| Formula | System | Method | Remark | Result |
|---|---|---|---|---|
| interstitial Li in amorphous SiOCN containing 11% H | midgap Fermi level | DFT (r2SCAN) | not checked against measurements; the glass is a bond-switching model | energetically favored charge state 1 e |
| diamond-cubic germanium | substitutional Ta, overall spin moment 1 μB when the defect charge is 0, 2 μB when it is -1 | hybrid DFT (HSE06) | such values missed their lab check | relaxation energy in charge state 0, from the equilibrium geometry of charge state -1 0.03 eV; Huang–Rhys factor in charge state 0, starting from the geometry of charge state -1 2.0; effective phonon frequency ħΩ for charge state 0 in the 0/-1 configuration coordinate diagram 16 meV; relaxation energy in charge state -1, from the equilibrium geometry of charge state 0 0.03 eV; Huang–Rhys factor in charge state -1, starting from the geometry of charge state 0 2.0; effective phonon frequency ħΩ for charge state -1 in the 0/-1 configuration coordinate diagram 16 meV |
| an isolated pair of neutral N and I atoms | lowest electronic state found, relative to the separate atoms | scalar-relativistic ωB97M-V | not checked against measurements | interaction energy ΔE_int at 1.1 Å 42.51 eV; interaction energy ΔE_int at 1.2 Å 24.88 eV; interaction energy ΔE_int at 1.3 Å 13.77 eV; interaction energy ΔE_int at 1.4 Å 6.927 eV; interaction energy ΔE_int at 1.5 Å 2.804 eV; interaction energy ΔE_int at 1.6 Å 0.398 eV |
| gaseous TiCl4⁺ | doublet, cation of: titanium tetrachloride | ωB97X-D3(BJ) | - | center-to-ligand d_min(Ti–Cl) 2.100 Å; longest Ti–Cl distance from the central atom to a ligand 2.239 Å; smallest angle between two Ti–Cl bonds at the same Ti atom 73 degrees; θ_max(Cl–Ti–Cl) 116 degrees |
| H-passivated Si₀.₅Ge₀.₅(001)-(2×1) strained to the Si lattice constant (−2.0%) | reaction H* + H* → H2(g) (recombinative desorption) at neighbouring atoms of two dimers in one row (Si-H and Ge-H), 2.36 nm² supercell | transition-state theory on HSE06-D3(BJ)//r2SCAN+rVV10 with a ωB97M-V cluster correction | r2SCAN+rVV10 missed its lab check on barriers; one random arrangement of the alloy | decadic logarithm of the kinetic constant for passing over the barrier, k in s⁻¹, at 400 °C -3.3; decadic logarithm of the kinetic constant for passing over the barrier, k in s⁻¹, at 600 °C 0.8; decadic logarithm of the kinetic constant for passing over the barrier, k in s⁻¹, at 800 °C 3.3; decadic logarithm of the kinetic constant for passing over the barrier, k in s⁻¹, at 1000 °C 5.1 |
| (001)Ge/GeO₂ structure | model's only O atom bonded to one Ge and one H in the amorphous GeO2 in a stack | PBEsol on HSE06 geometries | atoms' shifts narrowly missed their lab check; one small model of the interface | initial-state O 1s chemical shift referenced to the mean peak position inside the amorphous GeO₂ layer -0.28 eV |
| β-trisilicon tetranitride | complex of Si-site Al and N-site C, charge +1, spin 1/2, on the N site with 3 Si at a mean 1.73 Å, about C1 symmetry, nucleus: N with 3 Si at 1.73 to 1.74 Å, 2.79 Å from the atom with the most spin | hybrid DFT (HSE06) | - | principal component of A(¹⁴N) with the smallest absolute value 5.96 MHz; ¹⁴N principal hyperfine coupling constant (middle by magnitude) 6.03 MHz; largest-magnitude principal value of the ¹⁴N hyperfine tensor 16.5 MHz; core spin-polarisation contribution to the ¹⁴N Fermi contact term -3.30 MHz |
| gas-phase ion-pair formation e⁻ + PCl2(SMe) → PCl(SMe)⁺ + Cl⁻ + e⁻ | - | ωB97M-V//ωB97X-D3(BJ) | not checked against measurements | 0 K thermochemical threshold energy 7.21 eV |